3-atom Au cluster on the bare m-HfO2(-111) surface, lowest-energy geometry found, no chemical reaction with the support; rev-vdW-DF2 (remark: the same calculation in r2SCAN+rVV10 missed its lab check); per-atom dissociation energy of the supported cluster into isolated adatoms 0.92 eV; energy cost of splitting off one atom as an isolated adatom 0.55 eV; formation energy per atom with respect to bulk metal 1.31 eV; energy released per atom on forming the adsorbed cluster from free gas-phase atoms (positive if exothermic) 2.06 eV
dissociation of adsorbed SiO into adsorbed O and Si on Si-terminated tetragonal WSi2(112); RPBE//rev-vdW-DF2; transition-state energy relative to the adsorbed reactant 0.46 eV; apparent activation energy relative to the gas-phase reactant -1.51 eV
surface dissociation step CH3CHC* + * → CH2CHC* + H* on Co/Si-terminated CoSi(100); harmonic transition-state theory on optB88-vdW//rev-vdW-DF2 (remark: the same calculation in rev-vdW-DF2 missed its lab check on barriers); log10 kf(200 °C) in s⁻¹ 6.6; log10 kf(300 °C) in s⁻¹ 7.6; log10 kf(400 °C) in s⁻¹ 8.4; log10 of the reverse rate constant in s⁻¹ at 300 °C, per site at unit coverages 9.0
gas-phase dissociative electron capture by Zn(O2CH)2 to give O2CH and the rearranged Zn(O2CH)⁻ anion; r2SCAN-D4//ωB97X-D3(BJ) (remark: not checked against measurements); thermochemical threshold at 0 K 2.34 eV